Within SevenNet-0 (machine-learned potential), LaY3Al4O12 (Im-3m) (remark: doubtful: the cell and its end members may not have kept one structure) is found to have a ΔE_mix vs. Pm-3m LaAlO3 and Pm-3m YAlO3 of 1.601 meV per atom.
Within PBE, La3YAl4O12 (Im-3m) (remark: doubtful: it includes the strain energy of another functional's geometry) is found to have a ΔE_mix vs. Pm-3m LaAlO3 and Pm-3m YAlO3 of 3.161 meV per atom.